crystal & space group & case & functional & remark & result \\
\hline
YScPt & P31m & - & r²SCAN & - & cell length a 7.093 Å; c-axis lattice parameter 4.666 Å \\
MoRu2 & C2/m & - & r²SCAN & - & min. internuclear distance 2.620 Å \\
TiMnIrZn intermetallic & F$\bar{4}$3m & - & GGA-PBEsol & - & C$_{12}$ 174.6 GPa; C$_{44}$ 123.2 GPa; maximum atom-resolved spin moment 2.295 Bohr magnetons; Poisson's ratio from the Hill-averaged bulk and shear moduli 0.334; polycrystalline longitudinal elastic wave velocity v$_{l}$ 5.136 km/s; aggregate shear-wave velocity V$_{S}$ 2.562 km/s \\
NbW$_{3}$Mo$_{6}$ intermetallic & P2$_{1}$/m & (010) facet, slab thickness = 8.9 Å & HSE & doubtful: it includes the strain energy of another functional's geometry & specific surface energy 3.37 J m-2 \\
ScAg$_{3}$Al$_{2}$ intermetallic & P6$_{3}$/mmc & neutral Al antisite on the Sc site (Al$_{\mathrm{Sc}}$), 36 atoms per supercell, pure elements as reference & HSE & doubtful: it includes the strain energy of another functional's geometry & ΔE$_{f}$ 1.78 eV \\
ScAgZrS$_{4}$ (scandium silver zirconium sulfide) & Imma & neutral Zr vacancy defect (v$_{\mathrm{Zr}}$), 28 atoms per supercell, pure elements as reference & DFT-LDA & doubtful: it includes the strain energy of another functional's geometry & ΔE$_{f}$ 8.81 eV \\
Ca$_{2}$N$_{2}$S & C2/c & (010) facet, slab thickness = 5.8 Å & TM & - & work function 3.02 eV \\
PtPd$_{6}$Au intermetallic & P4/mmm & neutral Pd vacancy defect (v$_{\mathrm{Pd}}$) (next to 4 Au and 8 Pd), 32 atoms per supercell, pure elements as reference & r2SCAN+SOC & doubtful: it includes the strain energy of another functional's geometry & ΔE$_{f}$ 1.05 eV \\